{"formula": "alpha-Al2O3", "sg": "R-3c", "case": "Rh on Al's site, charge +2, spin 1, about C1 symmetry, nucleus: O with 4 Al at 1.85 to 2.02 Å, 3.48 Å from the atom with the most spin, mean of 2 alike", "xc": "PBEsol on HSE06 geometries", "¹⁷O A_iso [MHz]": -1.74, "uniaxial hyperfine constant b of the oxygen-17 nucleus (A∥ = a + 2b) [MHz]": -2.74, "¹⁷O nuclear quadrupole coupling e²Qq/h [MHz]": 1.83, "integrated spin magnetization in the atom's Voronoi volume [electrons]": 0.031}
{"formula": "m-HfO₂", "case": "hafnium-site lutetium, charge 0, spin 1/2, about C1 symmetry, nucleus: O with 2 Hf at 2.00 to 2.09 Å and 1 Lu at 2.14 Å, 2.86 Å from the atom with the most spin", "xc": "PBEsol on HSE06 geometries", "remark": "a lower, rearranged state exists", "¹⁷O A_iso [MHz]": -4.24, "uniaxial hyperfine constant b of the oxygen-17 nucleus (A∥ = a + 2b) [MHz]": -7.31, "¹⁷O nuclear quadrupole coupling e²Qq/h [MHz]": 1.16, "integrated spin magnetization in the atom's Voronoi volume [electrons]": 0.046}
{"formula": "monoclinic ZrO2", "sg": "P21/c", "case": "Ga on Zr's site next to Ta on Zr's site, charge -1, spin 1/2, about C1 symmetry, nucleus: O with 3 Zr at 2.14 to 2.25 Å and 1 Ta at 2.22 Å, 2.22 Å from the atom with the most spin", "xc": "DD-PBE0 on HSE06 geometries", "¹⁷O A_iso [MHz]": 3.00, "uniaxial hyperfine constant b of the oxygen-17 nucleus (A∥ = a + 2b) [MHz]": -2.15, "¹⁷O nuclear quadrupole coupling e²Qq/h [MHz]": -1.52, "integrated spin magnetization in the atom's Voronoi volume [electrons]": 0.033}